compound	case	method	remark	result
monoclinic HfO2	substitutional As impurity at the Hf site (As_Hf), net spin 0 μB at charge -3 and 1 μB at charge -4	HSE06 hybrid DFT	one charge is never the lowest (negative U); the same atoms are lower as another defect; a lower electronic state was found; it has rearranged away from the named sites; one vibration describes it poorly; the host also self-traps holes; such values missed their lab check	emission linewidth at 0 K for hole capture by the -4 charge state 0.40 eV
monoclinic Ga2O3	Ga monovacancy (V_Ga), on the Ga site with 4 O neighbours at a mean 1.84 Å, net spin 1 μB at charge -2 and 0 μB at charge -3, in a metastable form at charge -3	HSE06 hybrid DFT	one charge is never the lowest (negative U); an unsure charge correction; the host also self-traps holes; such values missed their lab check	emission linewidth at 0 K for hole capture by the -3 charge state 0.54 eV